Simulation summary

At the PBEsol+D3(BJ) level, the (001) surface plane of orthorhombic CaCu₂In [Pmma] (21.5 Å thick layer) shows a N(E) within ~0.2 eV of EF of 0.510 states/eV per atom.
At the vdW-DF-cx level, CsCl-type CaPd [Pm3̄m] shows a N(E) within ~0.2 eV of EF of 0.389 states/eV per atom.
At the HSE06 level, the (101̄0) surface plane of rhombohedral Eu₂PBr [R3̄m] (3.6 Å thick layer) (remark: doubtful) shows a N(E) within ~0.2 eV of EF of 0.312 states/eV per atom.
At the PBEsol level, Pt6NiZn2 [Fmmm] shows a N(E) within ~0.2 eV of EF of 0.807 states/eV per atom, a VRH shear modulus G of 82.87 GPa, an E_Hill of 223.2 GPa, a polycrystalline Poisson's ratio ν (Hill average) of 0.347, a longitudinal acoustic velocity (polycrystalline average) of 4.444 km s⁻¹ and a S-wave velocity of the polycrystalline material of 2.153 km s⁻¹.
At the HSE06 level, the (100) surface of La3PdZn [C2/m] (8.2 Å film) shows a N(E) within ~0.2 eV of EF of 0.813 states/eV per atom.
According to PBEsol, LaRhPdGa2 [P4/nmm] has a N(E) within ~0.2 eV of EF of 0.539 states/eV per atom, a VRH shear modulus G of 31.79 GPa, an E_Hill of 87.59 GPa, an elastic tensor component C11 of 161.0 GPa, an elastic tensor component C12 of 101.9 GPa and an elastic tensor component C13 of 97.23 GPa.
At the HSE06 level, the (110) surface of MoPt [Pmma] (4.6 Å film) shows a N(E) within ~0.2 eV of EF of 0.646 states/eV per atom.
According to r²SCAN, BaCu2P2 [P4/nmm] has a N(E) within ~0.2 eV of EF of 0.389 states/eV per atom.
At the r2SCAN+rVV10 level, the (110) surface plane of tetragonal WMoAl₂ [P4mm] (6.8 Å thick layer) shows a N(E) within ~0.2 eV of EF of 0.657 states/eV per atom.
According to r2SCAN+D3(BJ)-ATM, the (100) surface plane of orthorhombic CuZn₃Ga [Cmcm] (6.4 Å thick layer) (remark: doubtful) has a N(E) within ~0.2 eV of EF of 0.367 states/eV per atom.
At the LDA level, the (100) surface plane of tetragonal Ni₂ZrGe₂ [P4/nmm] (7.6 Å thick layer) shows a N(E) within ~0.2 eV of EF of 0.743 states/eV per atom.
At the r²SCAN level, tetragonal CoPd₂Al₃ [P4/mmm] shows a N(E) within ~0.2 eV of EF of 0.361 states/eV per atom, a spin polarisation of the electronic states near the Fermi level of -1.59 % and a maximum local spin moment of 0.809 μ_B.
At the r2SCAN+D3(BJ)-ATM level, tetragonal LaPdGe₂Si [I4mm] shows a N(E) within ~0.2 eV of EF of 0.243 states/eV per atom.
At the HSE12 level, the (101̄0) surface plane of trigonal Nb₅Mo₄ [P3̄m1] (7.8 Å thick layer) shows a N(E) within ~0.2 eV of EF of 0.627 states/eV per atom.
At the PBEsol level, the (010) surface plane of orthorhombic YNiGa [Pnma] (8.5 Å thick layer) shows a N(E) within ~0.2 eV of EF of 0.708 states/eV per atom.
According to PBEsol, the (101) surface plane of tetragonal Sc₃AuIn₂ [P4/mmm] (12.7 Å thick layer) has a N(E) within ~0.2 eV of EF of 0.739 states/eV per atom.
According to r²SCAN, the (110) surface plane of tetragonal TiCo₃Al₂ [P4/mmm] (4.1 Å thick layer) has a N(E) within ~0.2 eV of EF of 0.790 states/eV per atom, a spin polarisation of the electronic states near the Fermi level of -14.89 % and a maximum local spin moment of 1.126 μ_B.
According to r²SCAN, the (001) surface plane of tetragonal HfTiN₂ [I4₁/amd] (6.5 Å thick layer) has a N(E) within ~0.2 eV of EF of 0.433 states/eV per atom.
According to PBEsol, the (112̄0) surface plane of hexagonal V₄ZnGeC₂ [P6̄m2] (7.3 Å thick layer) has a N(E) within ~0.2 eV of EF of 0.866 states/eV per atom.
According to rVV10, monoclinic AsP [P2₁/m] has a N(E) within ~0.2 eV of EF of 0.153 states/eV per atom and a mean Fermi velocity ⟨vF⟩ of 5.404 10⁵ m/s.
At the PBEsol level, the (110) surface of FeRhPd [P4/nmm] (5.7 Å film) shows a N(E) within ~0.2 eV of EF of 1.190 states/eV per atom, a spin polarisation of the electronic states near the Fermi level of -8.03 % and a maximum local spin moment of 3.044 μ_B.
At the r²SCAN level, the (110) surface plane of tetragonal Mg₃IrAu₂ [P4/mmm] (6.6 Å thick layer) (remark: doubtful) shows a N(E) within ~0.2 eV of EF of 0.332 states/eV per atom.
According to r²SCAN, the (112̄0) surface plane of hexagonal Co₃PdNi₂ [P6̄m2] (3.8 Å thick layer) has a N(E) within ~0.2 eV of EF of 0.786 states/eV per atom, a spin polarisation of the electronic states near the Fermi level of -65.75 % and a maximum local spin moment of 2.214 μ_B.
At the r2SCAN+SOC level, the (110) surface plane of tetragonal Ta₄WMo [P4/mmm] (9.1 Å thick layer) shows a N(E) within ~0.2 eV of EF of 0.838 states/eV per atom.
At the r²SCAN level, Pt3Au [P4/mmm] shows a N(E) within ~0.2 eV of EF of 1.345 states/eV per atom and a mean Fermi velocity ⟨vF⟩ of 3.407 10⁵ m/s.
According to PBEsol, the (101) surface plane of tetragonal HfPd₅In₄ [P4/mmm] (9.7 Å thick layer) has a N(E) within ~0.2 eV of EF of 0.524 states/eV per atom.
According to HSE03, tetragonal YScSb [P4/nmm] has a N(E) within ~0.2 eV of EF of 0.719 states/eV per atom.
According to PBEsol, the (100) surface plane of tetragonal Rh₂CoSn [I4/mmm] (8.0 Å thick layer) has a N(E) within ~0.2 eV of EF of 1.445 states/eV per atom, a spin polarisation of the electronic states near the Fermi level of -52.32 % and a maximum local spin moment of 1.872 μ_B.
According to r²SCAN, the (101) surface of NbMoN [P4/nmm] (11.4 Å film) has a N(E) within ~0.2 eV of EF of 0.481 states/eV per atom.
At the PBEsol level, the (101) surface of La3ZnIn2 [P4/mmm] (10.8 Å film) shows a N(E) within ~0.2 eV of EF of 1.048 states/eV per atom.
At the r²SCAN level, a thin (111)-oriented layer of VRu₃ (film thickness ~9 Å) shows a N(E) within ~0.2 eV of EF of 0.951 states/eV per atom.
At the PBEsol level, the (11-20) surface of SrPtZn [P63/mmc] (4.3 Å film) (remark: doubtful) shows a N(E) within ~0.2 eV of EF of 0.285 states/eV per atom.